DFT results

Ca4GaSnN2 (Amm2, orthorhombic) by r2SCAN meta-GGA -> occupation n_5p per Sn atom 3.1, occupied Sn 5p band center relative to the Fermi level -2.13 eV, occupation n_2p per N atom 4.8, occupied N 2p band center relative to the Fermi level -1.31 eV
NiGe64 (R-3m) by r2SCAN meta-GGA -> occupation n_3d per Ni atom 9.1, mean energy of the filled nickel 3d states measured from the valence band edge -1.51 eV, occupation n_4s per Ge atom 1.3, mean energy of the filled germanium 4s states measured from the valence band edge -9.51 eV, occupation n_4p per Ge atom 2.7, mean energy of the filled germanium 4p states measured from the valence band edge -4.00 eV
Ag2CdTiS4 (I-42m, tetragonal) by r2SCAN meta-GGA -> occupation n_3p per S atom 4.9, mean energy of the filled sulfur 3p states measured from the valence band edge -2.85 eV
ScPoI (Pmmn) by r²SCAN+rVV10 -> occupation n_3d per Sc atom 1.7, mean energy of the filled scandium 3d states measured from the valence band edge -2.55 eV, occupation n_6p per Po atom 4.6, mean energy of the filled polonium 6p states measured from the valence band edge -2.38 eV, occupation n_5p per I atom 5.3, mean energy of the filled iodine 5p states measured from the valence band edge -3.05 eV
Y3CoAl3Sn2 (P-62m, hexagonal) by r2SCAN meta-GGA -> occupation n_5s per Sn atom 1.2, occupied Sn 5s band center relative to the Fermi level -8.09 eV, occupation n_5p per Sn atom 3.0, occupied Sn 5p band center relative to the Fermi level -2.78 eV
BaRhAs2 (Cmcm) by r2SCAN meta-GGA -> occupation n_5p per Ba atom 6.0, occupied Ba 5p band center relative to the Fermi level -13.22 eV, occupation n_4d per Rh atom 8.4, occupied Rh 4d band center relative to the Fermi level -2.65 eV, occupation n_4s per As atom 1.7, occupied As 4s band center relative to the Fermi level -10.94 eV
CaY2Pd9 (P4/mmm) by r2SCAN meta-GGA -> occupation n_4d per Y atom 2.0, occupied Y 4d band center relative to the Fermi level -2.78 eV, occupation n_4d per Pd atom 9.4, occupied Pd 4d band center relative to the Fermi level -2.42 eV
UTe2Br6 (P-1, triclinic) by r²SCAN+rVV10 -> occupation n_4p per Br atom 5.2, mean energy of the filled bromine 4p states measured from the valence band edge -1.74 eV
RaUBr6 (Cc, monoclinic) by r²SCAN+rVV10 -> occupation n_6d per U atom 2.2, occupation n_5f per U atom 2.9, mean energy of the filled uranium 5f states measured from the valence band edge -0.74 eV, occupation n_4p per Br atom 5.4, mean energy of the filled bromine 4p states measured from the valence band edge -2.54 eV
NaAcTc2O8 (I-4, tetragonal) by r2SCAN meta-GGA -> occupation n_2p per O atom 4.7, mean energy of the filled oxygen 2p states measured from the valence band edge -4.72 eV
LaNi4In (Cmmm, orthorhombic) by r2SCAN meta-GGA -> occupation n_5d per La atom 2.4, occupied La 5d band center relative to the Fermi level -2.71 eV, occupation n_4f per La atom 0.2, occupied La 4f band center relative to the Fermi level -1.76 eV, occupation n_3d per Ni atom 8.9, occupied Ni 3d band center relative to the Fermi level -1.73 eV
Y4PtSn8 (Pmm2, orthorhombic) by r2SCAN meta-GGA -> occupation n_5p per Sn atom 2.7, occupied Sn 5p band center relative to the Fermi level -2.82 eV
CaMgGe (Pnma, orthorhombic) by r2SCAN meta-GGA -> occupation n_4s per Ge atom 1.7, mean energy of the filled germanium 4s states measured from the valence band edge -8.44 eV, occupation n_4p per Ge atom 4.5, mean energy of the filled germanium 4p states measured from the valence band edge -2.10 eV
Sc2NTe (R-3m, rhombohedral) by r2SCAN meta-GGA -> occupation n_5p per Te atom 4.5, occupied Te 5p band center relative to the Fermi level -3.82 eV
Zr6C2NSe3 (C2/m, monoclinic) by r2SCAN meta-GGA -> occupation n_4d per Zr atom 2.8, occupied Zr 4d band center relative to the Fermi level -3.43 eV, occupation n_2p per C atom 3.3, occupied C 2p band center relative to the Fermi level -3.77 eV, occupation n_2p per N atom 4.1, occupied N 2p band center relative to the Fermi level -5.22 eV
K3BaAc2O6 (C2/m, monoclinic) by r2SCAN meta-GGA -> occupation n_5f per Ac atom 0.5, occupied Ac 5f band center relative to the Fermi level -0.99 eV, occupation n_2p per O atom 5.0, occupied O 2p band center relative to the Fermi level -1.05 eV
Ni2PdPtGe2 (P4mm, tetragonal) by r2SCAN meta-GGA -> occupation n_4s per Ge atom 1.4, occupied Ge 4s band center relative to the Fermi level -10.15 eV, occupation n_4p per Ge atom 2.9, occupied Ge 4p band center relative to the Fermi level -4.95 eV
ZrRh2Au (P4/mmm, tetragonal) by r2SCAN meta-GGA -> occupation n_4d per Zr atom 2.9, occupied Zr 4d band center relative to the Fermi level -2.99 eV, occupation n_4d per Rh atom 8.4, occupied Rh 4d band center relative to the Fermi level -2.28 eV, occupation n_5d per Au atom 9.5, occupied Au 5d band center relative to the Fermi level -5.13 eV
In7Sn3 (C2/m) by r2SCAN meta-GGA -> occupation n_5p per Sn atom 2.5, occupied Sn 5p band center relative to the Fermi level -2.94 eV
pyrochlore Er2Mn2O7 by r²SCAN+U -> occupation n_5d per Er atom 1.1, mean energy of the filled erbium 5d states measured from the valence band edge -2.99 eV, occupation n_3d per Mn atom 4.7, mean energy of the filled manganese 3d states measured from the valence band edge -3.62 eV, occupation n_2p per O atom 4.9, mean energy of the filled oxygen 2p states measured from the valence band edge -2.40 eV
Zr3RhPt2ZnIn2 (Amm2) by r2SCAN meta-GGA -> occupation n_3d per Zn atom 9.9, occupied Zn 3d band center relative to the Fermi level -7.17 eV, occupation n_5s per In atom 1.1, occupied In 5s band center relative to the Fermi level -6.23 eV, occupation n_5p per In atom 2.4, occupied In 5p band center relative to the Fermi level -2.91 eV
Na5GdMo4O16 (I4_1/a, tetragonal) by r2SCAN meta-GGA -> occupation n_2p per O atom 4.8, mean energy of the filled oxygen 2p states measured from the valence band edge -1.81 eV
KSn2(AsO4)3 (R-3c) by r2SCAN meta-GGA -> occupation n_3p per K atom 6.0, mean energy of the filled potassium 3p states measured from the valence band edge -10.64 eV, occupation n_5s per Sn atom 0.6, mean energy of the filled tin 5s states measured from the valence band edge -7.50 eV, occupation n_5p per Sn atom 0.9, mean energy of the filled tin 5p states measured from the valence band edge -4.86 eV
Ba5Au2Ga2 (Cmce, orthorhombic) by r2SCAN meta-GGA -> occupation n_4p per Ga atom 2.9, occupied Ga 4p band center relative to the Fermi level -1.15 eV